Calculated properties

MgHf3N (space group Pm-3m) was studied in LAK, where its volume equals 18.0 Å³/atom. Sn5PbSiO8 (space group Imm2) was studied in MACE-MPA-0+D3(BJ) (machine-learned potential), where its shear modulus (Hill average) equals 10.77 GPa, its Young's modulus (Hill average) equals 28.81 GPa, its highest zone-centre vibration of the computed cell equals 795.4 cm⁻¹, its Poisson's ratio (Hill average) equals 0.337, its longitudinal speed of sound in a polycrystal equals 2.759 km/s and its transverse speed of sound in a polycrystal equals 1.367 km/s.